Simulation summary

With r2SCAN, we obtain for SrCaCd2 in Amm2, orthorhombic a density of states within about 0.2 eV of the Fermi level of 0.840 states/eV per atom, a mean Fermi velocity of 4.401 10⁵ m/s, a Drude plasma energy (mean over directions) of 4.254 eV and a resistivity times mean free path, ρλ (mean over directions) of 15.48 10⁻¹⁶ Ω m².